PBEsol+DMFT predicts that ZnCoFeV in F-43m, no. 216 has a calculated electronic band gap of 0.00 eV.